hafnium cobalt silicide (HfCoSi) in P4/nmm by r²SCAN → absorption of a small sphere in water (400 to 700 nm) 19 μm²/μm³, absorption of a small sphere in water (700 to 1350 nm) 3.5 μm²/μm³